Simulation summary

Cl6 Cs2 Sn1 in Fm-3m, (111) facet, t_film = 17.3 Å | PBE (remark: doubtful: it includes the strain energy of another functional's geometry) | surface energy σ: 0.00 J m⁻²
α-Ga2O3, (0001) facet, t_film = 6.8 Å | PBE+D3 (remark: doubtful: it includes the strain energy of another functional's geometry) | surface energy σ: 1.12 J m⁻²
ordered Hf0.5Ti0.5O2 in P21/m, (010) facet, t_film = 5.5 Å | PBE | surface energy σ: 0.90 J m⁻²
Ag1 La1 O2 in P63/mmc, (11-20) facet, t_film = 7.7 Å | PBE+D3(BJ) (remark: doubtful: it includes the strain energy of another functional's geometry) | surface energy σ: 0.98 J m⁻²